With PET-MAD-S 1.6 (machine-learned potential), we obtain for Na₅NCl₂ (space group R3̄m) a Hill-averaged shear modulus GH of 16.15 GPa, a Hill-averaged Young's modulus of 39.83 GPa, an elastic stiffness c11 of 50.27 GPa, an elastic stiffness c12 of 15.40 GPa, an elastic stiffness c13 of 12.96 GPa and an elastic stiffness c33 of 41.69 GPa.

With r2SCAN+D3(BJ), we obtain for ZrHf₂Se₆ (space group R3̄) a cell parameter a of 6.516 Å, a c-axis lattice parameter of 18.59 Å, a mass per unit volume of 6.719 g/cm³ and an average nearest-neighbor distance ⟨dNN⟩ of 2.670 Å.

Calculations on Ga₃Zr₄Hf₂O₃ (space group P1) with PBEsol yield a density of electronic states g(E) within roughly 0.4 eV on either side of the Fermi level of 0.597 states/eV per atom, a Hill-averaged shear modulus GH of 49.24 GPa, a Hill-averaged Young's modulus of 133.4 GPa, a highest phonon frequency at q = 0 for the cell used in the calculation of 461.2 1/cm, an E_mix (ref. Hf₂GaO and Zr₂GaO, both R3m) of -0.811 meV/atom and a ν_VRH of 0.355.

Calculations on CdRbK₃As₂ (space group R3m) with PBEsol yield a formation energy per atom of -0.4 eV atom⁻¹.

With HSE06, we obtain for Pd₃NbMg₂ (space group P4/mmm) an elastic stiffness c33 of 165.6 GPa, an elastic stiffness c44 of 79.91 GPa, a ν_VRH of 0.289, a polycrystalline P-wave velocity of 5.105 km s⁻¹, a S-wave velocity of the polycrystalline material of 2.782 km s⁻¹ and a Debye temperature from elastic constants of 368.7 K.

With MACE-MPA-0 (machine-learned potential), we obtain for Al₄Ga₃InAs₈ (space group R3m) a formation energy per atom of -0.4 eV atom⁻¹.

With r2SCAN, we obtain for AlSb (space group P63/mmc) (+1% biaxial strain in the (0001) plane) a density of electronic states g(E) within roughly 0.2 eV on either side of the Fermi level of 0.319 states/eV per atom, a mean Fermi speed of 8.374 10⁵ m/s and a half-trace of the in-plane stress tensor (compression negative) of 0.564 GPa.

Calculations on Cd₇MgO₈ (space group P3m1) with PBEsol yield a formation energy per atom of -1.2 eV atom⁻¹.

With r2SCAN, we obtain for Pr₂LiS₃H (space group Immm) a magnetic moment of 0.6 μ_B/atom.

With SCAN, we obtain for ZnNi₄Sc (space group F4̄3m) a formation energy per atom of -0.4 eV atom⁻¹.

With PBEsol, we obtain for Ca₂SeS₂ (space group C2/m) a volume per atom of 23 Å3/atom.

With PET-MAD-S 1.6 (machine-learned potential), we obtain for BaGe₃Si (space group I4mm) (remark: doubtful: it relaxed to a cell whose proportions differ from the given one's by over 8%; without LO-TO splitting) a highest optical phonon frequency at Γ of 220 1/cm.